Computed values

At the r²SCAN+rVV10 level, H2 adsorbed at the hydroxylated (111) facet of bixbyite-structured In2O3 bearing 3.4 bridging OH groups per nm² (coverage 0.56 per nm², intact) (remark: not checked against measurements) shows an E_ads (negative for stable adsorption) of -0.12 eV.
At the PBE0-D3(BJ)//ωB97X-D3(BJ) level, the gas-phase dissociative electron attachment e⁻ + Mo(NtBu)F → MoF⁻ + NtBu (remark: not checked against measurements; a ground state's spin is unsure) shows a minimum energy thermochemically required for the reaction at 0 K of 4.03 eV.
According to HSE06 on r²SCAN geometries, an H atom (of a hydroxyl; nearest O at 0.969 and 2.47 Å; its O has Zn at 2.08 Å (which has 4 O), In at 2.22 Å (6 O), Zn at 2.26 Å (5 O)) at interstitial H (charge -1; as a hydroxyl; nearest metals Zn at 2.4 Å, Zn at 2.5 Å, In at 2.6 Å, Zn at 3.0 Å and Ga at 3.4 Å) in non-crystalline InGaZnO4 (remark: such values missed their lab check, which had only other elements; a learned potential made the glass; metals trap two of the electrons, and in HSE06 such forms are almost never as stable as charge +1) has a ²H quadrupole coupling constant C_Q of 0.298 MHz and a quadrupolar asymmetry parameter η_Q of 0.04.
At the HISS level, V_O + N near the interface of a-Al2O3 on a-InGaZn4O7 (2.2 Å into the amorphous InGaZn4O7 from interface 1) (remark: one site in one model; not checked against measurements) shows a binding energy with respect to atomic N (positive = exothermic binding), q = +1 → +1 of 3.20 eV, a binding energy with respect to atomic N (positive = exothermic binding), q = 0 → 0 of 4.31 eV and a N binding energy with E_F at the conduction band edge of a-InGaZn4O7 (free-atom reference, positive = bound) of 5.39 eV.
At the r²SCAN with semicore states level, an In atom (bonded to 6 O at 2.10 to 2.29 Å) in a-In–Ga–Zn–O with cation ratio In:Ga:Zn = 2:2:1 (defect-free, quenched sample 3) (remark: such values missed their lab check, which had only other elements; a learned potential made the glass; the sign means little, as η is near 1) shows a ¹¹⁵In quadrupole coupling C_Q (eQV_zz/h) of 161 MHz.
At the r²SCAN level, substitutional Cl on the Al site of the Σ9(221)[1-10] symmetric tilt grain boundary in CsCl-type NiAl (4.06 solute atoms per nm²) (remark: a lower structure may exist) shows a minimum Cl-Ni distance of 2.19 Å, a minimum Cl-Al distance of 2.45 Å, a net atomic charge of the Cl solute from Bader analysis of -0.80 e and an expansion normal to the boundary relative to the clean boundary of 0.23 Å.
According to harmonic transition-state theory on optB88-vdW//rev-vdW-DF2, the elementary step *SiCl3N(C(CH3)(NCH(CH3)2))(CH(CH3)2) → *SiCl3 + *iPr-amd on the Si termination of CoSi2(111) (iPr-amd: N,N'-diisopropylacetamidinate) (remark: the same calculation in rev-vdW-DF2 missed its lab check on barriers; a lower, chelated state may have been missed; a lower path, on which other bonds change too, may exist) has a log10 of the forward rate constant in s⁻¹ at 200 °C of -11.6, a log10 of the forward rate constant in s⁻¹ at 300 °C of -7.6 and a log10 of the forward rate constant in s⁻¹ at 400 °C of -4.7.
At the r²SCAN ΔSCF on r²SCAN+rVV10 geometries level, an O atom (bonded to C, and to Hf of the surface; accepting an H bond from O) of intact adsorbed acetylacetone (enol) on bare monoclinic HfO2(-111) (coverage 0.76 per nm²) (remark: not checked against measurements; at best metastable, as a reacted form is lower) shows an O 1s core-level shift vs. C-bonded O in gaseous Hacac of -0.58 eV, an initial-state part of the O 1s shift (relative to O bonded to C in gaseous Hacac) of 0.74 eV and a final-state (screening) part of the O 1s shift (relative to O bonded to C in gaseous Hacac) of -1.32 eV.
At the CCSD(T)//ωB97X-D3(BJ) level, the gas-phase ion-pair formation e⁻ + SiH2MeCl → SiH2Cl⁺ + CH3⁻ + e⁻ (remark: not checked against measurements) shows a minimum energy thermochemically required for the reaction at 0 K of 11.67 eV.
At the r²SCAN molecular dynamics level, one impact of a neutral 25 eV Ar atom on bare Mo(110) (incident along the normal, on a line that passes 0.87 Å from Mo at the top and 0.84 Å from Mo 2.1 Å below the top, slab at 0 K, depths below the host's highest atom, negative above it) (remark: one trajectory, not a mean) shows a projectile d_NN (t = 35.2 fs) of 1.82 Å, a projectile d_NN (t = 46.3 fs) of 1.97 Å, a projectile d_NN (t = 68.4 fs) of 2.68 Å, a projectile d_NN (t = 78.3 fs) of 3.26 Å, a projectile d_NN (t = 88 fs) of 3.79 Å and a projectile d_NN (t = 107.4 fs) of 4.61 Å.
At the a mean-field microkinetic model on rev-vdW-DF2 (worse than guessing on published processes) level, thermal AB-cycle ALD of CoSi (A = Co(CO)3(NO), B = SiH2Cl2) on Co/Si-terminated CoSi(100) (doses: 10 Pa for 2 s then 100 Pa for 10 s, with 5 s purges) (remark: this model missed its lab check; growth from the precursor alone may be false; the model has no sink for the precursor's carbon, so any that stays limits growth; some by-products' volatility is assumed; saturation is unsure, as dense layers rebuild the surface; no growth of CoSi, with solid Si3N4 favoured; that may be false, as this functional puts deposition too far uphill) shows a net Co deposition per ALD cycle at 100 °C of 0.00 atoms/nm² and a net Si deposition per ALD cycle at 100 °C of 0.00 atoms/nm².
At the r²SCAN+rVV10 level, a free-standing (101) slab of polar orthorhombic (Pca21) ZrO2 with 8 cation layers (polar axis c, with 1 × (3 O replaced by 2 N) on each face per 37 Å² cell, faces named by its polarization as cut) (remark: not checked against measurements; the film left that phase as it relaxed, and what it became depends on the search) shows an effective CN in cation plane 1, counted from the surface toward which the polarization points of 4.9, an effective CN in cation plane 2, counted from the surface toward which the polarization points of 6.1, an effective CN in cation plane 3, counted from the surface toward which the polarization points of 6.8, an effective CN in cation plane 4, counted from the surface toward which the polarization points of 6.5, an effective CN in cation plane 5, counted from the surface toward which the polarization points of 6.5 and an effective CN in cation plane 6, counted from the surface toward which the polarization points of 6.6.